DFT results

According to DFT-PBEsol, Li2BiSbO6 (R3) (+1.6% (0001) biaxial strain, out-of-plane dimension fixed) has a calculated E_gap of 1.54 eV.
According to DFT-r2SCAN, TaVMoSi6 (P2) ((001) plane strained biaxially by -2.4%) has a calculated E_gap of 0.00 eV.
According to HSE06@PBE, Ga5AlN6 (Cm) ((001) plane strained biaxially by +2.4%) has a calculated E_gap of 2.94 eV.
At the PW91 level, an isolated sheet of molybdenum(IV) telluride shows a calculated E_gap of 0.00 eV.
As measured, unstrained SiC (3C, F-43m) has a band gap of 2.2 eV (bulk). According to GW (G0W0 from PBE), 3C-carborundum ((111) plane strained biaxially by -2%) has a calculated E_gap of 2.03 eV.
At the DFT-HSE06 level, SnGeHfSiO8 (Imm2) shows a calculated E_gap of 3.80 eV.
According to HSE06@PBE, CuAu-ordered GaAlAs2 (P-4m2) (-0.5% biaxial strain in the (001) plane) has a calculated E_gap of 1.61 eV.
At the DFT-PBEsol level, YSc2In2N5 (R3m) (+0.75% strain applied along the [11-20] axis) shows a calculated E_gap of 1.17 eV.